Simulation summary

When a manganese substitutional on gallium (Mn<sub>Ga</sub>) in GaN (charge +2, spin 1, about C3v symmetry, nucleus: Ga with 4 N at 1.92 to 2.05 Å, 3.21 Å from the atom with the most spin, mean of 9 alike) is calculated with HSE, the ⁶⁹Ga nuclear quadrupole coupling eQV_zz/h is 30.7 MHz, the asymmetry parameter η is 0.08, the Voronoi atomic spin population ρ is 0.008 electrons, the s-projected spin magnetization within the atom's PAW sphere is 0.003 electrons and the atomic p spin population ρ<sub>p</sub> (PAW sphere) is 0.006 electrons.